DFT results

Mg4UON4 (space group I4/m) by r²SCAN -> total magnetic moment per atom 0.00 μ_B/atom